Compound, System, Theory, Mn solute magnetic moment [μ_B]
Al-site Mn in the Σ5 (210)/[001] symmetric tilt GB of NiAl with the CsCl structure, 1.36 solute atoms per nm², PBEsol, 3.32